compound; space group; system; theory; remark; result
magnesium hafnium sulfide (MgHf2S4); #12; -; mBEEF; -; density of states within about 0.2 eV of the Fermi level 0.379 states/eV per atom
Hg2MgSSe2; #8; -; DFT (PBEsol); -; "lattice constant a 7.334 Å; lattice constant b 4.247 Å; lattice constant c 10.32 Å; density 6.358 g/cm³; mean distance to the nearest neighbour 2.574 Å; mean distance from Se to its 4 nearest neighbours 2.630 Å"
(110) intermetallic AuCu8 surface; #139; 10.9 Å thick; hybrid DFT (HSE06); doubtful; density of states within about 0.2 eV of the Fermi level 0.275 states/eV per atom
intermetallic Zr3RuRh2; #164; -; DFT (r2SCAN); -; volume 17.5 Å³/atom
cobalt magnesium aluminum silicide (Co6Mg3Al2Si); #71; -; DFT (PBEsol); -; formation energy -0.26 eV/atom
(010) intermetallic MnFe3Co2 surface; #65; 11.9 Å thick; hybrid DFT (HSE06); -; calculated band gap 0.00 eV
Sr2SnPbH12; R-3; -; DFT (PBEsol); -; "density of states within about 0.4 eV of the Fermi level 0.073 states/eV per atom; energy of mixing from SrPbH6 and SrSnH6 in the R-3 structure 1.222 meV/atom"
barium tungsten oxide (Ba2WO5); #62; Rb dopant on a Ba site (site 1 of 2), substituted fraction x = 1/8; r2SCAN+rVV10; -; "net spin moment of the cell 1 μB; largest spin moment on one atom 0.241 μB"
Sn4GeSSe9; Cm; sheet, 1 layer; r2SCAN+D3(BJ); -; formation energy -0.31 eV/atom
Sb3AsS6; -; neutral As vacancy in a sheet, 40-atom cell, from the pure elements; DFT (PBEsol); -; formation energy 1.86 eV
intermetallic Sr6LiMgIn4; #12; -; r2SCAN+D3(BJ); -; formation energy -0.40 eV/atom
geikielite (magnesium titanate); #148; Cd dopant on a Ti site, Cd doping level: 7.14%; HLE17; -; "net spin moment of the cell 2 μB; largest spin moment on one atom 0.411 μB"
(100) intermetallic RhNi3 surface; #139; 5.3 Å thick; vdW-DF2; -; "density of states within about 0.2 eV of the Fermi level 1.736 states/eV per atom; spin polarisation near the Fermi level -34.42 %; largest spin moment on one atom 0.746 μB"
cadmium zinc telluride (Cd2ZnTe3); #9; -; evGW0@r2SCAN; -; calculated band gap 1.82 eV
intermetallic Ba2Bi; #139; Sn dopant on a Bi site, substituted fraction x = 1/10; DFT (PBEsol); -; substitution energy 0.70 eV
SnPt4Ge3Se4; #1; -; hybrid DFT (HSE06); -; formation energy -0.68 eV/atom